Relaxed structures from a DFT study of B on Ga's site at the As core of the perfect 60° dislocation in GaAs (F-43m)

They can include metastable forms and reference structures, such as a clean host or a free molecule. Learned potentials proposed many of the starting structures, and made any amorphous part.

The defect in the dipole's cell (As288BGa287, charge +2), relaxed in r2SCAN:
576
Lattice="18.9511 -19.7375 -0.8986 22.6495 19.7375 0.508 0 0 16.0337" pbc="T T T"
As 24.822 -0.434 -0.223
As 23.005 -3.708 0.013
Ga 18.291 -2.879 -0.023
Ga 25.318 -2.873 0.017
Ga 23.179 -6.173 0.141
As 16.035 -3.748 0.054
As 20.644 -16.857 0.21
Ga 23.024 -16.023 0.206
As 23.189 -13.556 0.238
As 25.606 -10.274 0.233
Ga 20.927 -9.451 0.223
As 20.868 -6.988 0.162
As 27.958 -6.922 0.209
Ga 16.254 -6.186 0.211
As 30.337 -3.439 0.192
Ga 16.119 -16.034 0.267
As 16.274 -13.577 0.33
Ga 25.554 -12.765 0.255
Ga 18.579 -12.738 0.266
As 18.621 -10.281 0.268
Ga 27.954 -9.441 0.275
As 13.982 -7.013 0.346
Ga 30.301 -5.997 0.275
Ga 11.648 -3.012 0.305
Ga 14.056 -9.447 0.365
As 11.155 -0.639 0.393
As 11.785 -10.289 0.508
Ga 32.88 -2.745 0.496
Ga 9.479 -6.362 0.607
As 7.167 -7.046 0.718
As 9.482 -3.98 0.718
As 40.435 -0.432 0.663
As 33.506 -0.323 0.741
Ga 35.915 0.439 0.694
Ga 5.224 -2.852 0.846
As 36.459 2.864 0.839
Ga 1.206 0.444 1.042
Ga 32.138 3.969 1.008
Ga 34.446 7.042 0.959
As 5.724 -0.434 1.065
Ga 8.143 0.336 1.057
As 8.824 2.748 1.141
As 29.902 3.11 1.149
As 32.131 6.358 1.062
Ga 27.563 7.077 1.242
Ga 29.817 10.284 1.161
Ga 11.356 3.457 1.278
As 11.315 6.005 1.258
Ga 13.651 6.925 1.333
As 13.659 9.445 1.279
As 27.524 9.498 1.256
Ga 22.979 10.284 1.349
Ga 25.346 13.595 1.332
Ga 25.448 3.741 1.419
As 18.406 6.154 1.413
As 25.313 6.187 1.356
Ga 20.713 6.983 1.407
As 20.674 9.446 1.377
Ga 16.003 10.27 1.351
As 23.04 12.743 1.376
As 16.068 12.759 1.356
Ga 18.428 13.556 1.396
As 25.545 16.047 1.404
As 16.253 2.841 1.474
As 23.21 2.858 1.513
Ga 18.558 3.689 1.501
As 18.631 16.022 1.459
Ga 21.005 16.866 1.463
As 14.451 -0.527 1.566
Ga 16.682 0.397 1.683
Ga 23.622 0.417 1.739
As 21.361 -0.439 1.758
As 28.274 -0.361 1.778
As 19.484 -3.711 2.01
Ga 21.773 -2.883 1.981
As 26.598 -3.659 2.067
Ga 14.92 -2.918 2.067
Ga 28.948 -2.776 2.125
Ga 30.269 0.901 2.069
Ga 19.534 -16.021 2.221
Ga 22.039 -12.732 2.243
As 22.09 -10.266 2.231
Ga 24.423 -9.454 2.227
As 17.405 -7.003 2.22
As 24.385 -6.977 2.163
Ga 19.688 -6.166 2.153
Ga 26.715 -6.141 2.189
As 17.198 -16.879 2.261
As 19.708 -13.561 2.265
Ga 15.175 -12.712 2.339
As 29.119 -10.319 2.299
Ga 17.477 -9.452 2.272
As 31.478 -6.89 2.311
As 12.728 -3.838 2.34
As 15.186 -10.27 2.362
Ga 12.869 -6.248 2.392
Ga 10.639 -9.519 2.532
Ga 33.857 -6.126 2.456
As 34.021 -3.64 2.508
As 10.616 -7.121 2.586
Ga 36.459 -2.865 2.569
Ga 6.081 -6.204 2.745
As 36.977 -0.433 2.688
Ga 39.357 0.421 2.676
As 6.176 -3.774 2.846
Ga 8.477 -3.083 2.768
Ga 32.572 0.724 2.788
Ga 35.462 3.788 2.86
As 35.539 6.211 2.944
As 2.282 -0.412 3.042
As 33.171 3.083 2.982
As 9.05 -0.718 3.09
Ga 4.658 0.437 3.069
As 5.206 2.865 3.106
Ga 7.654 3.622 3.14
Ga 30.996 7.115 3.088
As 30.965 9.517 3.144
Ga 28.762 3.904 3.171
As 7.76 6.112 3.165
As 28.716 6.311 3.23
Ga 10.139 6.891 3.241
As 12.667 2.712 3.322
As 24.114 9.457 3.348
Ga 12.489 10.317 3.263
Ga 26.396 10.307 3.276
As 26.433 12.744 3.324
Ga 13.15 0.249 3.446
As 26.598 2.91 3.431
Ga 14.988 3.641 3.435
As 14.879 6.125 3.362
As 21.882 6.158 3.417
Ga 17.206 6.967 3.403
Ga 24.162 7.006 3.364
As 17.182 9.444 3.365
Ga 19.511 10.264 3.381
As 19.58 12.731 3.397
Ga 21.91 13.567 3.389
Ga 24.459 16.891 3.424
As 19.764 2.857 3.531
Ga 22.041 3.701 3.502
As 22.119 16.026 3.453
As 17.896 -0.44 3.732
Ga 20.16 0.411 3.723
Ga 27.045 0.493 3.731
As 24.82 -0.434 3.786
As 22.993 -3.707 4.02
Ga 18.32 -2.877 4.005
Ga 25.309 -2.874 4.024
Ga 23.174 -6.171 4.148
As 16.074 -3.745 4.098
As 20.646 -16.86 4.218
Ga 23.026 -16.027 4.214
As 23.19 -13.559 4.246
As 25.607 -10.277 4.242
Ga 20.922 -9.448 4.23
As 20.863 -6.985 4.168
As 27.958 -6.924 4.218
Ga 16.26 -6.186 4.228
As 30.338 -3.44 4.2
Ga 16.117 -16.026 4.273
As 16.269 -13.567 4.334
Ga 25.556 -12.769 4.265
Ga 18.576 -12.734 4.273
As 18.615 -10.276 4.275
Ga 27.955 -9.444 4.285
Ga 30.301 -5.997 4.284
Ga 14.064 -9.465 4.39
As 13.999 -7.04 4.391
Ga 11.648 -3.011 4.408
As 11.135 -0.64 4.391
As 11.784 -10.288 4.515
Ga 32.88 -2.744 4.504
Ga 9.479 -6.373 4.616
As 7.165 -7.05 4.728
As 9.478 -3.992 4.731
As 40.437 -0.434 4.672
As 33.506 -0.322 4.749
Ga 35.915 0.44 4.702
As 36.459 2.866 4.846
Ga 5.182 -2.853 4.876
Ga 32.139 3.967 5.016
Ga 34.443 7.043 4.966
As 5.715 -0.438 5.079
Ga 8.135 0.335 5.077
Ga 1.208 0.44 5.054
As 32.13 6.355 5.07
As 8.822 2.744 5.151
As 29.902 3.108 5.157
Ga 29.815 10.28 5.169
Ga 11.355 3.453 5.288
As 11.315 6.001 5.267
Ga 13.65 6.923 5.343
Ga 27.562 7.074 5.251
As 13.659 9.443 5.288
As 27.522 9.495 5.266
Ga 25.338 13.59 5.344
Ga 25.447 3.739 5.429
As 18.403 6.151 5.422
As 25.312 6.185 5.365
Ga 20.71 6.98 5.416
As 20.67 9.443 5.386
Ga 16.003 10.269 5.36
Ga 22.974 10.281 5.359
As 23.034 12.74 5.387
As 16.069 12.758 5.365
Ga 18.43 13.556 5.404
As 25.517 16.043 5.424
As 16.248 2.836 5.482
As 23.209 2.856 5.523
Ga 18.553 3.685 5.51
As 18.637 16.021 5.466
Ga 21.014 16.864 5.47
As 14.443 -0.537 5.569
Ga 16.673 0.39 5.688
Ga 23.62 0.416 5.748
As 21.358 -0.44 5.767
As 28.274 -0.362 5.786
As 19.486 -3.711 6.042
Ga 21.775 -2.883 5.999
As 26.598 -3.659 6.071
Ga 14.913 -2.923 6.093
Ga 28.948 -2.776 6.131
Ga 30.27 0.9 6.077
Ga 19.534 -16.021 6.227
Ga 22.038 -12.732 6.248
As 22.09 -10.265 6.236
Ga 24.423 -9.453 6.233
As 17.407 -7.002 6.237
As 24.385 -6.976 6.168
Ga 19.69 -6.167 6.166
Ga 26.715 -6.14 6.196
As 17.197 -16.879 6.264
As 19.707 -13.561 6.27
As 29.119 -10.326 6.309
Ga 17.477 -9.451 6.285
As 31.478 -6.892 6.319
Ga 15.176 -12.715 6.354
As 15.189 -10.276 6.387
Ga 12.866 -6.243 6.419
As 12.72 -3.831 6.444
Ga 10.64 -9.523 6.541
Ga 33.857 -6.127 6.464
As 34.022 -3.641 6.515
As 10.615 -7.125 6.597
Ga 36.46 -2.866 6.576
As 36.976 -0.433 6.695
Ga 39.355 0.421 6.682
Ga 6.079 -6.207 6.755
Ga 8.472 -3.096 6.773
Ga 32.572 0.724 6.796
As 6.17 -3.777 6.858
Ga 35.461 3.787 6.868
As 33.171 3.082 6.991
As 35.54 6.21 6.95
As 9.055 -0.735 7.098
As 2.283 -0.413 7.056
Ga 4.663 0.434 7.088
As 5.205 2.862 7.118
Ga 30.997 7.113 7.097
Ga 7.653 3.611 7.153
Ga 28.764 3.903 7.179
As 7.76 6.105 7.177
As 28.717 6.31 7.238
As 30.965 9.514 7.151
As 12.663 2.702 7.334
Ga 10.14 6.88 7.254
Ga 12.488 10.313 7.273
Ga 26.394 10.305 7.285
As 26.43 12.742 7.334
As 26.599 2.91 7.439
Ga 14.982 3.634 7.444
As 14.875 6.119 7.371
As 21.878 6.155 7.426
Ga 17.203 6.963 7.412
Ga 24.159 7.003 7.373
As 17.18 9.441 7.374
As 24.112 9.454 7.357
Ga 19.509 10.261 7.391
As 19.578 12.729 7.407
Ga 21.907 13.565 7.401
Ga 24.453 16.89 7.449
Ga 13.151 0.239 7.454
As 19.758 2.852 7.541
Ga 22.036 3.698 7.511
As 22.115 16.025 7.47
As 17.886 -0.445 7.74
Ga 20.153 0.405 7.732
Ga 27.046 0.493 7.739
As 24.822 -0.435 7.793
As 23.007 -3.708 8.027
Ga 18.291 -2.881 8.03
Ga 25.319 -2.874 8.032
As 16.033 -3.743 8.145
As 20.643 -16.857 8.226
Ga 23.023 -16.023 8.222
As 25.606 -10.275 8.248
Ga 20.927 -9.451 8.238
As 20.869 -6.989 8.176
As 27.957 -6.923 8.224
Ga 16.255 -6.182 8.242
Ga 23.179 -6.173 8.157
As 30.337 -3.44 8.207
Ga 16.119 -16.034 8.281
As 16.273 -13.578 8.341
As 23.188 -13.556 8.253
Ga 25.553 -12.766 8.27
Ga 18.578 -12.739 8.28
As 18.621 -10.281 8.282
Ga 27.954 -9.443 8.291
Ga 30.301 -5.997 8.291
Ga 14.059 -9.455 8.409
As 13.991 -7.025 8.422
As 11.133 -0.629 8.408
As 11.786 -10.294 8.522
Ga 11.628 -3.005 8.517
Ga 32.881 -2.745 8.511
Ga 9.479 -6.378 8.628
As 7.165 -7.054 8.735
As 9.458 -3.997 8.743
As 40.433 -0.432 8.68
Ga 35.915 0.439 8.71
As 33.506 -0.323 8.757
Ga 5.205 -2.857 8.901
As 36.459 2.865 8.854
Ga 32.139 3.967 9.025
Ga 34.446 7.038 8.974
As 5.731 -0.443 9.096
Ga 8.169 0.3 9.105
Ga 1.203 0.443 9.063
As 32.131 6.356 9.08
As 8.819 2.725 9.166
As 29.902 3.109 9.167
Ga 29.815 10.277 9.177
Ga 11.343 3.42 9.305
As 11.313 5.982 9.28
Ga 27.562 7.074 9.259
As 13.656 9.435 9.298
As 27.522 9.494 9.274
Ga 25.448 3.739 9.436
As 18.399 6.144 9.431
As 25.312 6.185 9.373
Ga 13.645 6.911 9.353
Ga 20.706 6.977 9.426
As 20.669 9.44 9.395
Ga 16 10.264 9.37
Ga 22.974 10.28 9.369
As 23.035 12.739 9.397
As 16.067 12.754 9.374
Ga 18.427 13.553 9.414
Ga 25.34 13.591 9.355
As 25.532 16.042 9.441
As 16.238 2.822 9.492
As 23.21 2.856 9.53
Ga 18.544 3.678 9.52
As 18.631 16.02 9.476
Ga 21.005 16.865 9.48
As 14.422 -0.537 9.594
Ga 16.662 0.376 9.7
As 21.361 -0.441 9.772
As 28.274 -0.361 9.795
Ga 23.622 0.417 9.755
As 19.508 -3.715 10.036
Ga 21.79 -2.883 10.001
As 26.601 -3.659 10.081
Ga 14.834 -2.922 10.148
Ga 28.95 -2.776 10.14
Ga 30.27 0.9 10.085
Ga 19.533 -16.02 10.237
As 22.091 -10.266 10.245
Ga 24.424 -9.454 10.242
As 17.415 -7.01 10.24
As 24.387 -6.977 10.178
Ga 19.696 -6.171 10.173
Ga 26.717 -6.14 10.204
As 17.197 -16.88 10.275
As 19.708 -13.561 10.28
Ga 22.039 -12.732 10.257
As 29.118 -10.322 10.314
Ga 17.483 -9.458 10.291
As 31.477 -6.891 10.327
Ga 15.179 -12.727 10.358
As 15.197 -10.292 10.387
Ga 10.642 -9.537 10.547
Ga 12.852 -6.221 10.45
Ga 33.856 -6.127 10.472
As 34.02 -3.641 10.524
As 10.62 -7.144 10.599
As 12.61 -3.806 10.624
Ga 36.456 -2.866 10.585
As 36.974 -0.433 10.704
Ga 39.354 0.421 10.692
Ga 6.081 -6.213 10.764
Ga 8.49 -3.109 10.803
Ga 32.572 0.723 10.804
As 6.191 -3.787 10.887
Ga 35.461 3.786 10.877
As 33.171 3.081 10.999
As 35.539 6.208 10.96
As 9.122 -0.776 11.134
As 2.281 -0.411 11.062
Ga 4.66 0.44 11.089
As 5.203 2.868 11.124
Ga 30.995 7.113 11.106
Ga 7.651 3.621 11.155
Ga 28.763 3.904 11.188
As 7.758 6.111 11.18
As 28.716 6.311 11.247
As 30.965 9.514 11.16
Ga 10.138 6.886 11.254
Ga 12.487 10.314 11.279
Ga 26.397 10.305 11.295
As 26.433 12.741 11.344
As 12.621 2.626 11.361
As 26.599 2.911 11.447
As 14.861 6.087 11.379
As 21.881 6.157 11.434
Ga 17.191 6.946 11.42
Ga 24.161 7.005 11.381
As 17.174 9.429 11.382
As 24.115 9.456 11.366
Ga 19.504 10.255 11.398
As 19.575 12.725 11.416
Ga 21.904 13.564 11.409
Ga 13.114 0.149 11.515
As 19.763 2.855 11.547
Ga 14.953 3.588 11.456
Ga 22.04 3.7 11.518
As 22.111 16.025 11.476
Ga 24.448 16.892 11.453
As 17.897 -0.444 11.745
Ga 20.161 0.409 11.736
Ga 27.046 0.493 11.748
As 24.822 -0.435 11.802
As 23.007 -3.707 12.038
Ga 18.331 -2.877 12.016
Ga 25.319 -2.873 12.042
As 16.091 -3.754 12.106
As 20.643 -16.857 12.235
Ga 23.023 -16.022 12.231
Ga 20.928 -9.452 12.247
As 20.871 -6.99 12.186
As 27.958 -6.923 12.234
Ga 16.262 -6.195 12.243
Ga 23.181 -6.172 12.166
As 30.337 -3.439 12.217
Ga 16.119 -16.034 12.291
As 23.188 -13.555 12.262
Ga 25.554 -12.765 12.279
Ga 18.578 -12.739 12.29
As 18.622 -10.282 12.292
As 25.606 -10.274 12.257
Ga 27.954 -9.442 12.299
Ga 30.301 -5.997 12.3
As 16.273 -13.578 12.352
Ga 14.07 -9.486 12.406
As 14.009 -7.066 12.405
B 11.606 -3.138 12.403
As 11.23 -1.059 12.433
As 11.786 -10.296 12.533
Ga 32.879 -2.745 12.521
Ga 9.522 -6.345 12.626
As 7.2 -7.016 12.742
As 9.697 -3.948 12.692
As 40.433 -0.433 12.689
Ga 35.914 0.439 12.719
As 33.505 -0.323 12.766
Ga 5.192 -2.846 12.898
As 36.459 2.864 12.864
Ga 32.138 3.966 13.034
Ga 34.444 7.038 12.985
As 5.742 -0.43 13.087
Ga 8.178 0.326 13.08
Ga 1.203 0.444 13.07
As 32.13 6.354 13.088
As 8.818 2.746 13.167
As 29.902 3.108 13.175
Ga 29.836 10.306 13.186
Ga 11.344 3.455 13.309
As 11.311 6 13.283
Ga 27.57 7.087 13.267
As 13.657 9.438 13.304
As 27.54 9.511 13.282
Ga 25.451 3.745 13.445
As 18.403 6.15 13.438
As 25.319 6.193 13.382
Ga 13.649 6.916 13.357
Ga 20.71 6.981 13.432
As 20.671 9.443 13.403
Ga 16.001 10.266 13.376
Ga 22.976 10.283 13.376
As 23.036 12.742 13.404
As 16.067 12.756 13.381
Ga 18.427 13.554 13.421
Ga 25.341 13.594 13.362
As 25.525 16.048 13.445
As 16.25 2.831 13.5
As 23.213 2.86 13.538
Ga 18.554 3.686 13.524
As 18.63 16.02 13.484
Ga 21.005 16.865 13.489
As 14.463 -0.527 13.6
Ga 16.693 0.392 13.709
As 21.362 -0.438 13.781
As 28.274 -0.362 13.803
Ga 23.623 0.42 13.764
As 19.504 -3.713 14.046
Ga 21.788 -2.881 14.012
As 26.6 -3.659 14.091
Ga 14.873 -2.924 14.051
Ga 28.949 -2.776 14.149
Ga 30.269 0.9 14.095
Ga 19.534 -16.02 14.246
As 17.415 -7.009 14.249
As 24.387 -6.977 14.187
Ga 19.696 -6.169 14.18
Ga 26.716 -6.14 14.213
As 12.622 -3.773 14.166
As 17.198 -16.88 14.285
As 19.708 -13.561 14.289
Ga 22.039 -12.732 14.267
As 22.092 -10.266 14.255
As 29.118 -10.32 14.323
Ga 17.483 -9.457 14.3
Ga 24.424 -9.453 14.251
As 31.478 -6.891 14.335
Ga 15.18 -12.727 14.371
As 15.198 -10.291 14.399
Ga 12.841 -6.205 14.376
Ga 33.856 -6.127 14.48
As 34.02 -3.641 14.532
Ga 10.643 -9.525 14.558
As 10.615 -7.128 14.615
Ga 36.456 -2.865 14.594
Ga 8.564 -3.084 14.737
As 36.974 -0.433 14.713
Ga 39.354 0.421 14.701
Ga 6.096 -6.193 14.766
As 6.242 -3.764 14.846
Ga 32.572 0.723 14.814
Ga 35.461 3.785 14.886
As 33.17 3.081 15.009
As 35.54 6.208 14.97
As 9.086 -0.71 15.111
As 2.285 -0.41 15.066
Ga 4.667 0.441 15.089
As 5.204 2.869 15.132
Ga 30.997 7.117 15.113
Ga 7.651 3.623 15.166
Ga 28.763 3.905 15.195
As 7.758 6.113 15.19
As 30.967 9.518 15.169
As 12.668 2.715 15.349
As 28.718 6.313 15.255
Ga 10.137 6.889 15.267
Ga 12.488 10.315 15.287
Ga 26.403 10.313 15.299
As 26.445 12.751 15.347
As 14.879 6.124 15.387
As 21.883 6.16 15.441
Ga 17.206 6.967 15.429
Ga 24.163 7.009 15.388
As 17.182 9.444 15.39
As 24.12 9.461 15.372
Ga 19.51 10.264 15.407
As 19.578 12.731 15.423
Ga 21.907 13.567 15.416
Ga 13.164 0.254 15.481
As 26.599 2.912 15.455
Ga 14.99 3.641 15.46
Ga 22.041 3.703 15.526
As 22.112 16.027 15.484
Ga 24.448 16.894 15.46
As 19.764 2.856 15.555
Ga 20.164 0.41 15.748
As 17.898 -0.438 15.758
Ga 27.046 0.494 15.756
